P (phosphorus), substitutional Ge impurity in a sheet, 1 of 32 replaced by WC → net spin moment of the cell 1 μB, largest spin moment on one atom 0.125 μB
ordered Ge1.5Si1.5N4 (space group R3), O-for-N substitution (next to 2 Ge and 1 Si), 1 of 16 replaced by DFT (PBE) → net spin moment of the cell 1 μB, largest spin moment on one atom 0.743 μB